formula; symmetry; theory; remark; result
MnNi2; Cmmm; r²SCAN; the magnetic order is undecided; net magnetic moment 1.6 μB/atom
KPrS2(10-11) [R-3m] on Bi2Te2Se(0001) [R-3m], lattice match 2; -; r²SCAN+rVV10 with HSE06 band edges; 4f levels left out; "valence offset (film less substrate) -0.549 eV; conduction offset (film less substrate) 2.23 eV"
I4/mmm Na3PaF8(001) on Pm-3m SrTiO3(100); -; r²SCAN+rVV10 with HSE06 band edges; -; "valence offset (film less substrate) -3.10 eV; conduction offset (film less substrate) -0.129 eV"
NiGa on InAlAs2(001); -; r²SCAN; -; interface energy 0.996 J/m²
P-6m2 MoP(0001) on Fm-3m Na2O(111), fit 2; -; r²SCAN+rVV10; this method failed a lab check: work of separation; work of separation 0.705 J/m²
rhombohedral AlAsSZn; R3m; r²SCAN; -; formation energy -0.8 eV/atom
HfTe2/single-layer α-In2Se3 (tetrahedral In down); -; r²SCAN+rVV10 with HSE06 band edges; this method failed a lab check: a barrier's change between two contacts, against spectra; "electron barrier 0.915 eV; hole barrier 0.623 eV"
R-3 MnTiO3(01-12) on F-43m AlAs(110); -; r²SCAN+rVV10 with HSE06 band edges; -; "valence offset (film less substrate) -2.28 eV; conduction offset (film less substrate) -0.907 eV"
Pnma InSbS3(001) on R-3m NaLuS2(10-14); -; r²SCAN+rVV10 with HSE06 band edges; -; "valence offset (film less substrate) -0.353 eV; conduction offset (film less substrate) -1.45 eV"
Al(110) [Fm-3m]/Sr3As4(010) [Fdd2]; -; r²SCAN+rVV10 with HSE06 band edges; this method failed a lab check: a barrier's change between two metals on one substrate; "electron barrier 0.313 eV; hole barrier 0.818 eV"
RbTbS2(0001) [R-3m] on NaHoS2(0001) [R-3m]; -; r²SCAN+rVV10 with HSE06 band edges; 4f levels left out; "valence offset (film less substrate) -0.0371 eV; conduction offset (film less substrate) -0.0223 eV"
Ho2O2Se(01-11) [P-3m1] on Bi2Te3(0001) [R-3m], lattice match 2; -; r²SCAN+rVV10 with HSE06 band edges; 4f levels left out; "valence offset (film less substrate) 0.213 eV; conduction offset (film less substrate) 2.91 eV"